First-principles data

bulk SiGe (F-43m) in which In substitutes for 6.25% of the Si (N_In = 1.5×10²¹ cm⁻³), ordered alloy, neutral dopants in a periodic supercell, undoped r2SCAN lattice parameters, without SOC | r2SCAN (remark: not checked against measurements) | free holes per dopant: 1